First-principles data

PBEsol predicts that Co lattice sites left vacant at random in cobalt disilicide (CoSi2) (space group No. 225) (36% of Co sites, equivalent to 12.1 per 100 total lattice sites) has a density of states at the Fermi level of 0.28 states/(eV atom). B2GP-PLYP-D3(BJ)//ωB97X-D3(BJ) predicts that the gas-phase dissociative electron attachment e⁻ + MeCH=NH → CH3CNH⁻ + H (parent molecule: ethanimine) (remark: not checked against measurements) has a thermodynamic threshold (T = 0 K) of 3.58 eV. rev-vdW-DF2 gives isomerization of the cyclic adsorbate cyclo[CCH(O)CHCHCH]* to ring-opened CCHCHCHCHO* on Rh(211) (remark: not checked against measurements) an energy change of the surface reaction, each species adsorbed on its own of -0.95 eV. r2SCAN-D4//ωB97X-D3(BJ) predicts that the gas-phase dissociative ionization e⁻ + HSO2 → SO2⁺ + H + 2 e⁻ (remark: not checked against measurements) has a thermodynamic threshold (T = 0 K) of 13.03 eV. r2SCAN predicts that an O atom (bonded to 1 In and 2 Ga; 3.15 Å from the defect) at an O vacancy holding two H (charge +2; as one H on metal and a hydroxyl; the missing O was bonded to 1 In, 1 Ga and 1 Zn; nearest metals Ga at 1.8 Å, In at 2.1 Å, Zn at 2.6 Å, Ga at 3.1 Å and Zn at 3.8 Å) in a-InGaZnO4 (low density, 4.75 g/cc) (remark: not checked against measurements; a learned potential made the glass; without the cell's charged background, about 0.2 eV higher per unit of positive charge; with the core hole its sign may differ) has an O 1s binding energy shift in the initial-state approximation, relative to the O mean in the pristine film of -0.05 eV and an initial-state ΔBE(O 1s) vs. the same atom without the defect of 0.08 eV. transition-state theory on r2SCAN+rVV10 gives the reaction Si-N + NH3 → Si-NH2 + H-N of one molecule with one Si-N bond in amorphous SiBCN with 8 at.% H (Si28B24N54C8H10 model) (one bond picked for low TS energy, r = 1.71 Å, attacked Si coordination: 2 N + 1 C, leaving N coordination: 3 Si (112°, 114° to the bond)) (remark: not checked against measurements; the glass is a bond-switching model; this glass's gap and easiest reactions may be those of defects; the attacked bond doesn't fully break; no tunnelling or back reaction) an intrinsic rate constant at 400 °C with the molecule in place at the bond (log10 of the value in s⁻¹) of 3.1, a log10 of the number of reactions per bond per second at 400 °C when equilibrated with the gas at 1 bar of 3.1, an intrinsic rate constant at 900 °C with the molecule in place at the bond (log10 of the value in s⁻¹) of 7.6 and a log10 of the number of reactions per bond per second at 900 °C when equilibrated with the gas at 1 bar of 6.4. HSE06 predicts that a vacancy on the O sublattice complexed with a vacancy on the Hf sublattice in ordered Hf0.5Zr0.5O2 (space group No. 7) (polar orthorhombic phase, Hf and Zr in alternate (001) planes, charge -1, spin 1/2, on the O site with 2 Hf and 1 Zr at a mean 2.11 Å, about C1 symmetry, nucleus: Zr with 7 O at 2.10 to 2.25 Å, 2.1 Å from the atom with the most spin) (remark: this charge is never the stable one; the isotropic part lacks core polarization) has an anisotropic component (A∥ − A_iso)/2 of the ⁹¹Zr hyperfine tensor of -0.84 MHz. r2SCAN ΔSCF on r2SCAN+rVV10 geometries gives a C atom (in C4H10NSi; bonded to 3 H and C; one of 2 alike) of reacted SiH3(NEt2) (split into C4H10NSi (on Ir) and 3 × H (on Ir)) on bare Ir(111) (coverage 0.98 per nm²) (remark: not checked against measurements; other products may be lower; the hole is probably overscreened in this small cell; a charge-transfer final state, so the main line may lie higher) a core-level C 1s binding-energy shift (relative to C bonded to 3 H and C in gaseous SiH3(NEt2), after adding the adsorbate-free surface's work function) of -0.34 eV and a final-state (screening) part of the C 1s shift (relative to C bonded to 3 H and C in gaseous SiH3(NEt2), after adding the adsorbate-free surface's work function) of -1.47 eV. transition-state theory on r2SCAN+rVV10 predicts that the reaction [C4H9S]* + Mo(MeCp)(CO)2(NO) → [C4H9S]Mo(MeCp)(CO)(NO)* + CO (Mo(MeCp)(CO)2(NO) = dicarbonyl(methylcyclopentadienyl)(nitrosyl)molybdenum) at a full inhibitor layer of butanethiol (bound by BuSH → C4H9S* + ½ H2; 5.9 per nm²) on clean Mo(110) (supercell area 1.54 nm², p_gas = 10 Pa) (remark: not checked against measurements; from a constrained structure, not a true saddle; the final products' energy is unknown; with estimated vibrations) has a log10 of the site-normalised net rate (s⁻¹) at 150 °C, parallel reactions not considered of -62.1, a log10 of the site-normalised net rate (s⁻¹) at 250 °C, parallel reactions not considered of -51.0 and a log10 of the site-normalised net rate (s⁻¹) at 350 °C, parallel reactions not considered of -43.5. RPBE ΔSCF on r2SCAN+rVV10 geometries predicts that a Si atom (bonded to 2 N and 2 C) of intact adsorbed SiMe2(NMe2)2 on clean NiAl(110) slab (at a coverage of 1.08/nm²) (remark: not checked against measurements; the hole is probably overscreened in this small cell) has a core-level Si 2p3/2 binding-energy shift (relative to Si bonded to 2 N and 2 C in gaseous SiMe2(NMe2)2, after adding the adsorbate-free surface's work function) of 0.97 eV. r2SCAN+rVV10 gives polar o-ZrO2 with 6.25% of the cations replaced by Y and 1.56% of the O sites left vacant as compensation (ε = -3% (biaxial), (001) film, Zr30Y2O63 SQS supercell, uniform P reversal, oxygen moving across the cation planes via a Pbcm structure) (remark: not checked against measurements) a polarization reversal barrier of 102.5 meV per formula unit, an E_reversed − E_initial (dopants fixed in place) of 1.8 meV per formula unit and a P_s along c (ΔP/2) of 65.1 μC/cm2. HSE06 gives missing O atom with S added, near the boundary of amorphous Al2O3 on amorphous InGaZn4O7 (at a depth of 0.2 Å in amorphous Al2O3 from interface 1) (remark: one site in one model) an integrated spin density in charge state +3 of 1 Bohr magnetons, a shortest bond length of the S atom, to O, charge state +3 of 1.569 Å, an IAO charge of the S atom, charge state +3 of 0.45 e and a peak single-atom spin from Hirshfeld population analysis, on S, in the +3 charge state of 0.48 Bohr magnetons. ωB97M(2)//PBE0-D3(BJ) gives the gas-phase reaction WH2Cp2 → WHCp2 + H (remark: not checked against measurements) a Δ_rH(298 K) of 318.4 kJ mol⁻¹. r2SCAN+rVV10 predicts that the reaction MoOCl3* + H2 → MoHOCl2* + HCl on SiOCH-like methylated a-SiO2 (2.8 Si-CH3/nm², 1.4 OH/nm²) after MoOCl4 has reacted with surface O-H to give surface O-MoOCl3 and release HCl (1.45 nm² periodic slab model) (remark: one patch of a glass that a learned potential made; the reference surface relaxed to a lower form; the slab may have a lower form) has a d_TS(H–Cl) of the bond formed in the reaction of 1.70 Å, a d_TS(Mo–H) of the bond formed in the reaction of 1.90 Å, a H-H distance at the transition state, for a bond that the reaction breaks of 0.92 Å, a Mo–Cl separation at the saddle point for the bond that breaks of 2.71 Å, a lower bound on the saddle-point imaginary frequency of 523 1/cm and a ΔZPE‡ relative to the separated reactants of 0.11 eV. optB88-vdW//r2SCAN+rVV10 predicts that the reaction O-H* + HfCp(OMe)3 → O-Hf(OMe)3* + CpH (HfCp(OMe)3 = (cyclopentadienyl)trimethoxohafnium) at a full inhibitor layer of bis(dimethylamino)dimethylsilane (bound by SiMe2(NMe2)2 + H* → SiC4H12N* + C2H7N; 1.7 per nm²) on amorphous HfO2 film surface with an areal OH density of 6.7/nm² (1.19 nm² periodic slab model) (remark: not checked against measurements; one patch of a glass that a learned potential made) has an apparent barrier (transition state vs. separated reactants) of 0.11 eV, a transition-state energy relative to the adsorbed state of 1.13 eV, a transition-state energy difference between the inhibited and uninhibited surfaces (inhibited − uninhibited, each at its best site) of 1.74 eV, a ΔE_rxn (separated reactants → adsorbed products) of -1.95 eV and an energy of the separated products relative to the separated reactants of -1.40 eV. ωB97M-V//ωB97X-D3(BJ) gives the gas-phase reaction HF + Si(OCH3)(OSiH3)3 → Si(OH)(OSiH3)3 + CH3F (second reactant: a molecular model of a methoxy group; surface modeled: silica) (remark: not checked against measurements) an enthalpy of activation at 298 K (singlet pathway, from separated reactants) of 252.1 kJ mol⁻¹.